Calculated properties

TASK run on interstitial H near the interface of SiO2 on 4H-SiC(1-100), 1.8 Å into the amorphous SiO2 from interface 2, bonded to 1 O at charge +1, bonded to 1 C at charge -1 (remark: one site in one model; shallow levels aren't counted; the H stays a proton, with its electrons on the stack's own atoms; its depth differs with its charge) finished: stable charge state at the VBM of 4H-SiC = 1 e, most stable charge state when EF lies at the CBM of 4H-SiC = -1 e